DFT results

DFT (PBE) gives a (001)-cut slab of Ta (about 10 Å thick, with gold in place of the outermost tantalum) a mean distance to the nearest neighbour of 2.848 Å, a height between the outermost atoms of 8.104 Å and a distance from a replaced site to the nearest atom of the rest of the film of 2.842 Å. DFT (r2SCAN) gives the neutral N self-interstitial in Sc3AlIn2N6 in P31m (36-atom supercell) a largest shift of a host atom of 0.224 Å. DFT (PBEsol) gives GaBNSb in P3m1 (remark: without LO-TO splitting) a highest zone-center phonon frequency of 841 cm⁻¹. r²SCAN+rVV10 gives a (11-20)-oriented surface of GaAl3P3As in R3m (t_film = 9.7 Å) a computed band gap of 1.16 eV. DFT (r2SCAN) gives AgSnSe2 in R-3m a lattice constant a of 4.028 Å and a lattice constant c of 19.70 Å. PBEsol+D3 gives a (110)-oriented surface of rutile ZnF2 in P42/mnm (t_film = 6.8 Å) an electron affinity of 4.63 eV. DFT (LDA) predicts that the neutral Ta vacancy in TiTaAlC in P-3m1 (32-atom supercell, referenced to the pure elements) (remark: doubtful: it includes the strain energy of another functional's geometry) has a formation energy of 4.26 eV. DFT (r2SCAN) gives Au incorporated on the Pt sublattice in Ti2Pt2GeSi in P-4m2 (site fraction 1/16) (remark: doubtful: the moment doesn't fit the electron count, so bands are partly filled on this k-mesh) a net spin moment of the cell of 0.770 μB and a largest spin moment on one atom of 0.097 μB.